Compound	Symmetry	System	Theory	Remark	Initial-state chemical shift of the hafnium 4f binding energy for one atom 2.6 Å from the centre of the defect, referenced to the perfect lattice [eV]
HfZrO4	Pc	La on Hf's site next to N on O's site, polar orthorhombic phase, Hf and Zr in alternate (001) planes, charge +2, on the O site with 2 Hf at 2.12 to 2.24 Å and 2 Zr at 2.15 to 2.26 Å	r2SCAN meta-GGA	such values missed their lab check, which had only other elements; the frozen core may make Hf's shifts 10 to 20% too large	0.07